DFT results

We ran LAK on r²SCAN geometries on an O atom (bonded to 1 In and 2 Ga at 1.85 to 2.10 Å) in amorphous In-Ga-Zn oxide (In:Ga:Zn = 3:1:1) (defect-free, quenched sample 4) (remark: such values missed their lab check; a learned potential made the glass) and found that its C_Q (e²qQ/h) of ¹⁷O is 5.78 MHz.

When an O atom (bonded to 1 Ga and 3 Zn; 3.28 Å from the defect) at interstitial H (charge -1; as a hydroxyl; nearest metals Ga at 2.3 Å, Zn at 2.4 Å, Zn at 2.7 Å, Zn at 2.8 Å and In at 3.0 Å) in amorphous indium gallium zinc oxide with an atomic ratio of In:Ga:Zn = 1:3:6 is calculated with DFT (r2SCAN) (remark: such values missed their lab check; a learned potential made the glass; metals trap two of the electrons, and in HSE06 such forms are almost never as stable as charge +1), the C_Q (e²qQ/h) of ¹⁷O is -1.45 MHz and the EFG asymmetry parameter η is 0.89.

When an O atom (bonded to 2 In, 1 Ga and 1 Zn; 3.06 Å from the defect) at interstitial H (charge -1; as a hydroxyl; nearest metals Ga at 2.4 Å, In at 2.5 Å, In at 2.6 Å, In at 2.8 Å and Ga at 3.0 Å) in reduced-density amorphous InGaZnO₄ (ρ = 4.75 g cm⁻³) is calculated with LAK on r²SCAN geometries (remark: such values missed their lab check; a learned potential made the glass; it may ionize in a larger cell; metals trap two of the electrons, and in HSE06 such forms are almost never as stable as charge +1), the C_Q (e²qQ/h) of ¹⁷O is 1.74 MHz.

When an O atom (bonded to 4 Zn; 3.57 Å from the defect) (the lower in coupling of 2 such) at an O vacancy (charge 0; the missing O was bonded to 4 Zn; nearest metals Zn at 1.5 Å, Zn at 1.7 Å, Zn at 2.0 Å, Zn at 2.1 Å and Zn at 2.8 Å) in amorphous GaZnO_x (Ga/Zn = 1/5) is calculated with DFT (r2SCAN) (remark: such values missed their lab check; a learned potential made the glass), the C_Q (e²qQ/h) of ¹⁷O is -1.33 MHz and the EFG asymmetry parameter η is 0.19.

We ran HSE06 on r²SCAN geometries on an O atom (of a hydroxyl; neighbours In at 2.20 Å (which has 4 O), In at 2.50 Å (6 O), In at 2.52 Å (6 O); H at 0.993 Å; 0.99 Å from the defect) at interstitial H (charge -1; as a hydroxyl; nearest metals In at 2.3 Å, In at 2.6 Å, In at 2.7 Å, In at 2.8 Å and In at 3.0 Å) in non-crystalline In₂O₃ (remark: such values missed their lab check; a learned potential made the glass; it may ionize in a larger cell; metals trap two of the electrons, and in HSE06 such forms are almost never as stable as charge +1; includes a lasting rearrangement of the glass; the sign means little, as η is near 1) and found that its C_Q (e²qQ/h) of ¹⁷O is 4.64 MHz and its EFG asymmetry parameter η is 0.69.

We ran DFT (r2SCAN) on an O atom (bonded to 1 In and 3 Zn at 1.93 to 2.18 Å) (the lower in coupling of 2 such) in amorphous InZnO_x (In/Zn = 1/1) (quenched sample no. 2, free of defects) (remark: such values missed their lab check; a learned potential made the glass) and found that its C_Q (e²qQ/h) of ¹⁷O is -2.01 MHz and its EFG asymmetry parameter η is 0.88.

When an O atom (bonded to 2 In, 1 Ga and 1 Zn; 3.23 Å from the defect) at an O vacancy holding one H (charge -1; as H on metal; the missing O was bonded to 1 In, 1 Ga and 2 Zn; nearest metals Ga at 1.5 Å, In at 1.9 Å, Zn at 2.2 Å, In at 3.0 Å and In at 3.6 Å) in amorphous indium gallium zinc oxide with an atomic ratio of In:Ga:Zn = 2:1:2 is calculated with DFT (r2SCAN) (remark: such values missed their lab check; a learned potential made the glass; metals trap two of the electrons, and in HSE06 such forms are almost never as stable as charge +1), the C_Q (e²qQ/h) of ¹⁷O is 3.17 MHz and the EFG asymmetry parameter η is 0.77.

We ran LAK on r²SCAN geometries on an O atom (bonded to 1 In, 2 Ga and 1 Zn; 3.48 Å from the defect) at an O vacancy holding two H (charge 0; as two H on metals; the missing O was bonded to 2 In, 1 Ga and 1 Zn; nearest metals In at 1.8 Å, Ga at 2.1 Å, Zn at 2.4 Å, In at 2.4 Å and In at 3.4 Å) in amorphous indium gallium zinc oxide with an atomic ratio of In:Ga:Zn = 2:3:1 (remark: such values missed their lab check; a learned potential made the glass) and found that its C_Q (e²qQ/h) of ¹⁷O is 3.90 MHz.

When an O atom (bonded to 2 Ga and 1 Zn at 1.84 to 1.95 Å) in amorphous indium gallium zinc oxide with an atomic ratio of In:Ga:Zn = 1:1:2 (quenched sample no. 5, free of defects) is calculated with r²SCAN with semicore states (remark: such values missed their lab check; a learned potential made the glass), the C_Q (e²qQ/h) of ¹⁷O is 5.16 MHz.

When an O atom (bonded to 1 In and 2 Ga; 2.62 Å from the defect) at interstitial H (charge -1; as H on metal; nearest metals In at 1.8 Å, In at 2.0 Å, Ga at 3.3 Å, Ga at 3.4 Å and Ga at 3.5 Å) in amorphous InGaO_x (In/Ga = 3/1) is calculated with LAK on r²SCAN geometries (remark: such values missed their lab check; a learned potential made the glass; usually not the lowest form at this charge; includes a lasting rearrangement of the glass), the C_Q (e²qQ/h) of ¹⁷O is 4.20 MHz.

We ran HSE06 on r²SCAN geometries on an O atom (bonded to 2 In, 1 Ga and 1 Zn; 2.92 Å from the defect) at an O vacancy holding two H (charge +2; as one H on metal and a hydroxyl; the missing O was bonded to 2 In, 1 Ga and 1 Zn; nearest metals In at 2.0 Å, In at 2.2 Å, Ga at 2.2 Å, Zn at 2.9 Å and Ga at 3.4 Å) in amorphous In-Ga-Zn oxide (In:Ga:Zn = 3:1:2) (remark: such values missed their lab check; a learned potential made the glass) and found that its C_Q (e²qQ/h) of ¹⁷O is 3.56 MHz.

We ran HSE06 on r²SCAN geometries on an O atom (bonded to 2 In and 2 Zn; 3.07 Å from the defect) at interstitial H (charge -1; as H on metal; nearest metals In at 1.8 Å, In at 2.2 Å, Zn at 2.4 Å, In at 2.5 Å and In at 3.1 Å) in amorphous In-Ga-Zn oxide (In:Ga:Zn = 4:2:3) (remark: such values missed their lab check; a learned potential made the glass; usually not the lowest form at this charge) and found that its C_Q (e²qQ/h) of ¹⁷O is 3.17 MHz.

We ran LAK on r²SCAN geometries on an O atom (bonded to 2 In and 1 Zn; to 2 In and 2 Zn without the defect; 2.38 Å from the defect) at an O vacancy holding one H (charge +1; as H on metal; the missing O was bonded to 1 In, 2 Ga and 1 Zn; nearest metals Ga at 1.8 Å, Zn at 2.0 Å, Ga at 2.3 Å, In at 2.6 Å and In at 3.3 Å) in amorphous indium gallium zinc oxide with an atomic ratio of In:Ga:Zn = 2:1:3 (remark: such values missed their lab check; a learned potential made the glass) and found that its C_Q (e²qQ/h) of ¹⁷O is 3.25 MHz.

We ran LAK on r²SCAN geometries on an O atom (bonded to 1 In, 1 Ga and 1 Zn; 3.60 Å from the defect) at an O vacancy holding two H (charge 0; as two H on metals; the missing O was bonded to 1 In, 2 Ga and 1 Zn; nearest metals Zn at 1.9 Å, Ga at 2.0 Å, In at 2.2 Å, Ga at 3.0 Å and Ga at 3.2 Å) in amorphous indium gallium zinc oxide with an atomic ratio of In:Ga:Zn = 1:2:1 (remark: such values missed their lab check; a learned potential made the glass; includes a lasting rearrangement of the glass) and found that its C_Q (e²qQ/h) of ¹⁷O is 5.44 MHz.

We ran HSE06 on r²SCAN geometries on an O atom (bonded to 2 In and 1 Ga; 3.11 Å from the defect) at interstitial H (charge +1; as a hydroxyl; nearest metals In at 2.7 Å, In at 2.7 Å, In at 2.8 Å, In at 3.2 Å and Ga at 3.4 Å) in amorphous In-Ga-Zn oxide (In:Ga:Zn = 2:1:1) (remark: such values missed their lab check; a learned potential made the glass; the sign means little, as η is near 1) and found that its C_Q (e²qQ/h) of ¹⁷O is 5.00 MHz.

We ran HSE06 on r²SCAN geometries on an O atom (bonded to 3 In and 1 Zn; 2.98 Å from the defect) at an O vacancy (charge +2; the missing O was bonded to 3 In and 1 Zn; nearest metals Zn at 1.9 Å, In at 2.3 Å, In at 2.6 Å, In at 2.7 Å and In at 3.2 Å) in amorphous InZnO_x (In/Zn = 2/1) (remark: such values missed their lab check; a learned potential made the glass) and found that its C_Q (e²qQ/h) of ¹⁷O is 2.74 MHz.

When an O atom (bonded to 1 In and 2 Ga at 1.87 to 2.05 Å) in amorphous indium gallium zinc oxide with an atomic ratio of In:Ga:Zn = 4:1:1 (quenched sample no. 3, free of defects) is calculated with LAK on r²SCAN geometries (remark: such values missed their lab check; a learned potential made the glass), the C_Q (e²qQ/h) of ¹⁷O is 4.27 MHz.

When an O atom (bonded to 1 In and 2 Ga at 1.83 to 2.19 Å) in amorphous indium gallium zinc oxide with an atomic ratio of In:Ga:Zn = 1:3:2 (quenched sample no. 4, free of defects) is calculated with LAK on r²SCAN geometries (remark: such values missed their lab check; a learned potential made the glass), the C_Q (e²qQ/h) of ¹⁷O is 5.30 MHz.

When an O atom (bonded to 2 Ga and 2 Zn at 1.89 to 2.12 Å) in amorphous Ga-Zn oxide (Ga:Zn = 1:2) (defect-free, quenched sample 1) is calculated with r²SCAN with semicore states (remark: such values missed their lab check; a learned potential made the glass), the C_Q (e²qQ/h) of ¹⁷O is 1.17 MHz.

We ran LAK on r²SCAN geometries on an O atom (bonded to 1 In, 1 Ga and 2 Zn; to 1 Ga and 2 Zn without the defect; 2.44 Å from the defect) at interstitial H (charge -1; as H on metal; nearest metals Ga at 1.6 Å, Ga at 2.4 Å, Zn at 2.4 Å, Zn at 2.9 Å and In at 3.2 Å) in amorphous indium gallium zinc oxide with an atomic ratio of In:Ga:Zn = 5:1:6 (remark: such values missed their lab check; a learned potential made the glass; usually not the lowest form at this charge) and found that its C_Q (e²qQ/h) of ¹⁷O is -3.23 MHz.

We ran HSE06 on r²SCAN geometries on an O atom (bonded to 3 Ga; 3.80 Å from the defect) at an O vacancy (charge 0; the missing O was bonded to 3 Ga; nearest metals Ga at 1.4 Å, Ga at 1.5 Å, Ga at 2.3 Å, Ga at 3.2 Å and Ga at 3.6 Å) in amorphous Ga2O3 (remark: such values missed their lab check; a learned potential made the glass) and found that its C_Q (e²qQ/h) of ¹⁷O is 5.75 MHz.

When an O atom (bonded to 2 In and 1 Ga; 3.94 Å from the defect) at interstitial H (charge +1; as a hydroxyl; nearest metals Ga at 2.3 Å, In at 2.5 Å, In at 2.5 Å, Ga at 2.7 Å and Ga at 2.9 Å) in amorphous InGaO_x (In/Ga = 1/2) is calculated with HSE06 on r²SCAN geometries (remark: such values missed their lab check; a learned potential made the glass), the C_Q (e²qQ/h) of ¹⁷O is 4.76 MHz.

We ran DFT (r2SCAN) on an O atom (bonded to 4 In; 2.64 Å from the defect) at interstitial H (charge -1; as a hydroxyl; nearest metals In at 2.4 Å, In at 2.5 Å, Ga at 2.8 Å, In at 2.9 Å and In at 3.0 Å) in amorphous InGaO_x (In/Ga = 1/1) (remark: such values missed their lab check; a learned potential made the glass; it may ionize in a larger cell; metals trap two of the electrons, and in HSE06 such forms are almost never as stable as charge +1; includes a lasting rearrangement of the glass) and found that its C_Q (e²qQ/h) of ¹⁷O is 3.57 MHz and its EFG asymmetry parameter η is 0.34.

When an O atom (bonded to 2 Ga and 1 Zn; 2.78 Å from the defect) at interstitial H (charge +1; as a hydroxyl; nearest metals Zn at 2.3 Å, Ga at 2.4 Å, Zn at 2.6 Å, Zn at 2.8 Å and Ga at 3.1 Å) in amorphous GaZnO_x (Ga/Zn = 2/1) is calculated with HSE06 on r²SCAN geometries (remark: such values missed their lab check; a learned potential made the glass), the C_Q (e²qQ/h) of ¹⁷O is 5.35 MHz.